DFT results

[r²SCAN+U] V₂FeCaBa₂F₁₄ (space group C2/c, No. 15): barium electric field gradient (V_zz) = 5.31 ×10²¹ V/m², Ba quadrupolar asymmetry parameter η_Q = 0.54, Ba quadrupolar coupling magnitude = 30.3 MHz, max. NQR freq. (Ba) = 15.9 MHz, calcium electric field gradient (V_zz) = -2.68 ×10²¹ V/m², Ca quadrupolar asymmetry parameter η_Q = 1
[r²SCAN+U+rVV10] BaFe2I8 (space group C2/m): ΔE_f = -0.7 eV/atom
[r2SCAN] Ag₃ScY₄ (space group Pmmm, No. 47): ρλ figure of merit along the worst transport axis = 33.0 ×10⁻¹⁶ Ω m², charge-current spin polarization P_j = -11 %
[r2SCAN] La3Co2Ge4 (space group C2/m) (remark: metallic, and in good metals electrons carry most of the heat): K/G = 1.64, compressional wave velocity = 4.36 km s⁻¹, shear sound velocity = 2.53 km s⁻¹, average sound speed v_avg = 2.81 km s⁻¹, Debye characteristic temperature = 300 K, glass limit of κ_lat = 0.68 W m-1 K-1
[r2SCAN] Ir₅Co₃ (space group C2/c, No. 15): magnetic moment = 0.9 Bohr magnetons per atom
[r2SCAN] AuPt₆V (space group P4/mmm, No. 123): ħω_p = 4.51 eV, RMS Fermi velocity = 3.31 ×10⁵ m/s, ρλ = 9.07 ×10⁻¹⁶ Ω m², min. plasma freq. = 3.01 eV, ω_p,max = 5.09 eV, resistivity scaling figure of merit ρλ for the best axis = 7.37 ×10⁻¹⁶ Ω m²
[r²SCAN+rVV10] ReH₆Cl₁₂ (space group P-1, No. 2): theoretical min. direct gap = 0.21 eV, bandgap calculated with spin–orbit coupling (SOC) = 0.17 eV
[r²SCAN+U+rVV10] CoMoPoO6 (space group P21212): average spin moment per Co atom including induced moments = 3 Bohr magnetons
[r2SCAN] Co₄ZrSc (space group F-43m, No. 216): average spin moment per Co atom including induced moments = 0.94 Bohr magnetons
[r2SCAN] HoNi2B2C (space group I4/mmm): volume per atom = 11 Å³ per atom
[r2SCAN] PdCs₂C₂ (space group P-3m1, No. 164): theoretical VBM–CBM gap = 1.9 eV
[r2SCAN] Ca₆K₂Si₄O₁₅ (space group P2/c, No. 13): valence-band hole effective mass at an angle of 2° to a = 6.0 m0, effective hole mass parallel to b = 8.3 m0, m* of holes at 2° from the normal to (001) = 11 m0
[r2SCAN] Au₂Pd₅V (space group I4/mmm, No. 139): magnitude of the V spin magnetic moment with spin-orbit coupling = 1.51 Bohr magnetons
[r2SCAN] RhMoVTi (space group F-43m, No. 216): ħω_p = 3.29 eV, RMS Fermi velocity = 3.97 ×10⁵ m/s, ρλ = 20.4 ×10⁻¹⁶ Ω m²
[r2SCAN] Pd₂FeZr₆ (space group P-62m, No. 189): ħω_p = 2.74 eV, RMS Fermi velocity = 2.42 ×10⁵ m/s, ρλ = 18.1 ×10⁻¹⁶ Ω m², min. plasma freq. = 2.02 eV, ω_p,max = 3.78 eV, resistivity scaling figure of merit ρλ for the best axis = 9.90 ×10⁻¹⁶ Ω m²
[r2SCAN] ZnLiNa₃TeO₆ (space group C2, No. 5): Zn quadrupolar coupling magnitude = 8.19 MHz, max. NQR freq. (Zn) = 2.45 MHz, tellurium electric field gradient (V_zz) = -1.62 ×10²¹ V/m², Te quadrupolar asymmetry parameter η_Q = 0.23
[r2SCAN] Sc8Ti (space group I4/mmm): CIE 1976 lightness = 75, CIELAB red-green coordinate a* = 1, CIE 1976 b* coordinate = 4, metric chroma C*_ab = 5
[r2SCAN] RuMoMg₂ (space group P4mm, No. 99): ħω_p = 3.30 eV, RMS Fermi velocity = 4.91 ×10⁵ m/s, ρλ = 22.5 ×10⁻¹⁶ Ω m², min. plasma freq. = 1.60 eV, ω_p,max = 3.88 eV, resistivity scaling figure of merit ρλ for the best axis = 16.3 ×10⁻¹⁶ Ω m²
[r²SCAN+rVV10] Ga₂TlCsI₈ (space group P-3, No. 147): volume per atom = 44 Å³ per atom
[r2SCAN] Y3ZnGa12 (space group P4/mmm): Y-4d N(E_F) per eV per Y atom = 0.37, Zn-3d N(E_F) per eV per Zn atom = 0.010, Ga-4s N(E_F) per eV per Ga atom = 0.081, Ga-4p N(E_F) per eV per Ga atom = 0.20
[r²SCAN+rVV10] C₂₀H₁₃BrO₂S (space group P-1, No. 2): effective hole mass along a direction tilted 10° from the c axis = 2.3 m0, m_h* at 8° from [110] = 10 m0, m_h* at 15° from [1−10] = 24 m0
[r²SCAN+rVV10] NbLiRb₂S₄ (space group P-1, No. 2): effective mass of electrons at an angle of 2° to [1−11] = 1.9 m0, effective mass of electrons at an angle of 12° to [111] = 2.9 m0, effective mass of electrons at an angle of 25° to [10−1] = 3.9 m0
[r2SCAN] Nd₄Si₃S₁₂ (space group R3c, No. 161): bulk modulus K = 60 GPa
[r2SCAN] Zn₁₇ScLa (space group R3m, No. 160): unscreened intraband plasma energy = 4.14 eV, smallest principal Drude plasma energy ħω_p = 4.06 eV, first (lowest) plasmon energy = 12.51 eV, solar absorptivity of the opaque material = 34 %, light transmittance τ_v of a 10 nm layer = 12 %, width of the photon-energy range with hyperbolic dispersion = 0.00 eV